Computed values

Formula; Space group; Case; Method; Result
WPd2Ag; P4/mmm; -; MS1; "density of states N(E) averaged over approximately EF ± 0.2 eV 0.435 states/eV per atom; mean carrier speed at the Fermi energy 5.984 10⁵ m/s"
TbNiAl2; Cmcm; (001) surface, 3.4 Å film; hybrid DFT (HSE06); "density of states N(E) averaged over approximately EF ± 0.2 eV 0.488 states/eV per atom; spin polarisation in the vicinity of the Fermi level 34.86 %; largest local spin magnetic moment μ_spin 6.069 μB"
Zr2IrP; P21/m; -; SG4; density of states N(E) averaged over approximately EF ± 0.2 eV 0.714 states/eV per atom
CaNi2In2; C2/m; (110) surface, 11.1 Å film; MS-PBEl; density of states N(E) averaged over approximately EF ± 0.2 eV 0.663 states/eV per atom